Simulation summary

- NbV$_{2}$C [Cmcm], (010)-oriented surface, 13.2 Å thick: vdW-DF3-opt1 density of states N(E) averaged over approximately E$_{F}$ ± 0.2 eV 0.763 states/eV per atom